First-principles data

r2SCAN predicts that Rh6ZnP4 [P-6m2] has an imaginary part of the interband dielectric function at 3 eV of 17 and an imaginary part of the interband dielectric function at 5 eV of 11.
r2SCAN predicts that CoZrBN [P4/nmm, tetragonal] has an imaginary part of the interband dielectric function at 0.5 eV of 10, an imaginary part of the interband dielectric function at 0.75 eV of 17, an imaginary part of the interband dielectric function at 1 eV of 7.9, an imaginary part of the interband dielectric function at 1.25 eV of 10, an imaginary part of the interband dielectric function at 1.5 eV of 11 and an imaginary part of the interband dielectric function at 2 eV of 17.
r2SCAN predicts that Mg5CuIn4 [P4/mmm] has an imaginary part of the interband dielectric function at 3 eV of 6.5 and an imaginary part of the interband dielectric function at 5 eV of 1.4.
r2SCAN predicts that Mg2AuZn6 [C2/m] has an imaginary part of the interband dielectric function at 0.5 eV of 95, an imaginary part of the interband dielectric function at 0.75 eV of 77, an imaginary part of the interband dielectric function at 1 eV of 47, an imaginary part of the interband dielectric function at 1.25 eV of 37, an imaginary part of the interband dielectric function at 1.5 eV of 32 and an imaginary part of the interband dielectric function at 2 eV of 28.
r2SCAN gives Co2Fe7 [P-3m1, trigonal] an imaginary part of the interband dielectric function at 0.5 eV of 31, an imaginary part of the interband dielectric function at 0.75 eV of 26, an imaginary part of the interband dielectric function at 1 eV of 29, an imaginary part of the interband dielectric function at 1.25 eV of 26, an imaginary part of the interband dielectric function at 1.5 eV of 23 and an imaginary part of the interband dielectric function at 2 eV of 21.
r2SCAN predicts that AlZn2Ca2 [C2/m, monoclinic] has an imaginary part of the interband dielectric function at 0.5 eV of 79, an imaginary part of the interband dielectric function at 0.75 eV of 56, an imaginary part of the interband dielectric function at 1 eV of 33, an imaginary part of the interband dielectric function at 1.25 eV of 27, an imaginary part of the interband dielectric function at 1.5 eV of 24 and an imaginary part of the interband dielectric function at 2 eV of 14.
r2SCAN gives InSc5Ge2 [I4/mcm, tetragonal] an imaginary part of the interband dielectric function at 3 eV of 11 and an imaginary part of the interband dielectric function at 5 eV of 8.6.
r2SCAN gives PtV8Nb3 [R3m, rhombohedral] an imaginary part of the interband dielectric function at 3 eV of 19 and an imaginary part of the interband dielectric function at 5 eV of 13.
r2SCAN predicts that Ag2TbSi2 [I4/mmm, tetragonal] has an imaginary part of the interband dielectric function at 0.5 eV of 19, an imaginary part of the interband dielectric function at 0.75 eV of 37, an imaginary part of the interband dielectric function at 1 eV of 32, an imaginary part of the interband dielectric function at 1.25 eV of 20, an imaginary part of the interband dielectric function at 1.5 eV of 16 and an imaginary part of the interband dielectric function at 2 eV of 15.
r2SCAN predicts that Pt4Rh2Ta [C2/m, monoclinic] has an imaginary part of the interband dielectric function at 0.5 eV of 129, an imaginary part of the interband dielectric function at 0.75 eV of 95, an imaginary part of the interband dielectric function at 1 eV of 74, an imaginary part of the interband dielectric function at 1.25 eV of 65, an imaginary part of the interband dielectric function at 1.5 eV of 51 and an imaginary part of the interband dielectric function at 2 eV of 31.
r2SCAN predicts that Co2TaB2 [P21/m, monoclinic] has an imaginary part of the interband dielectric function at 3 eV of 17 and an imaginary part of the interband dielectric function at 5 eV of 10.
r2SCAN gives Ti2ZrS [Pnma, orthorhombic] an imaginary part of the interband dielectric function at 3 eV of 17 and an imaginary part of the interband dielectric function at 5 eV of 7.4.